DFT results

Sr2ZnAsBi (No. 36)
functional: r²SCAN
V/N: 31 A^3/atom

La4P3F (No. 65)
functional: LDA
N(E) within ~0.4 eV of EF: 0.391 states/eV per atom

AlCuPtTi (No. 216), (110) slab, 10.8 Å thick
functional: optB88-vdW
work function Φ: 4.5 eV

WMn2 (P63/mmc)
functional: r2SCAN+SOC
N(E) within ~0.4 eV of EF: 1.177 states/eV per atom

Ti2Hf3C2N3 (No. 44), (010) slab, 8.9 Å thick
functional: HSE06
work function Φ: 2.6 eV

Mn5Si3-type Y5Si3
functional: r2SCAN+rVV10
N(E) within ~0.4 eV of EF: 0.560 states/eV per atom

HfTe5 (No. 63), vanadium atom occupying a hafnium lattice site, 1 in every 6 substituted
functional: rMGGAC
remark: doubtful: the moment doesn't fit the electron count, so bands are partly filled on this k-mesh
total spin moment per cell: 1.258 Bohr magnetons
maximum local spin moment: 1.778 Bohr magnetons

PbBa4At4, (001) surface slab, about 11 Å thick, orientation given in the ordered crystal's axes, with iodine in place of the outermost astatine
functional: HSE06
calculated smallest direct gap: 0.841 eV

VHf3N4 (No. 221)
functional: PBEsol+SOC
remark: not the ground state; doubtful: the run may have ended in a false, metastable or unconverged electronic or spin state
magnetization M: 0.0 μB per atom

AuPdTi2Zr2 (No. 119)
functional: HISS
calculated VBM–CBM gap: 0.0 eV

A15 Mo3Ge (Pm-3n), Al substituting for Ge, 25% Al
functional: r²SCAN
N(E) within ~0.4 eV of EF: 0.477 states/eV per atom

Pt4Rh3Ru2 (No. 12)
functional: r2SCAN+SOC
N(E) within ~0.2 eV of EF: 1.197 states/eV per atom

SrCo2GeN (Cmcm)
functional: WC
N(E) within ~0.4 eV of EF: 0.593 states/eV per atom

Ni6VNb (No. 187)
functional: SevenNet-l3i5 (machine-learned potential)
heat of formation: -0.3 eV per atom

InCdSbSe (No. 160), (11-20) slab, 13.4 Å thick
functional: HSEsol
calculated smallest direct gap: 1.263 eV

Ti4SiN2 (No. 63)
functional: HSE06
heat of formation: -1.4 eV per atom

Sc2Y2La (No. 127), (101) slab, 11.5 Å thick
functional: r²SCAN
average nearest-neighbor distance: 3.237 angstrom
extent of the slab's atomic coordinates along the surface normal: 10.85 angstrom
smallest interatomic separation: 3.066 angstrom

In3Ag6Au5 (No. 156)
functional: r²SCAN
heat of formation: 0.0 eV per atom

Ni3AuSn2Sb (P1)
functional: PBEsol
V/N: 17 A^3/atom

NiO (No. 166), arsenic atom occupying an oxygen lattice site (As(O)), 1 in every 14 substituted
functional: PBEsol
remark: doubtful
total spin moment per cell: 0.037 Bohr magnetons
maximum local spin moment: 1.287 Bohr magnetons

Ag5Ga4 (I4/mmm), (110) surface, 14.0 Å film
functional: GAM
remark: doubtful: it includes the strain energy of another functional's geometry
surface energy γ: 0.4 J/m2

Al2PdPt2MnTi2 (No. 115)
functional: GAM
N(E) within ~0.4 eV of EF: 0.579 states/eV per atom

ScNi2Sb (Fm-3m), (110) surface, 8.7 Å film
functional: LDA
work function Φ: 3.9 eV

MoZr5 (No. 123), (101) slab, 6.4 Å thick
functional: SOGGA
calculated VBM–CBM gap: 0.0 eV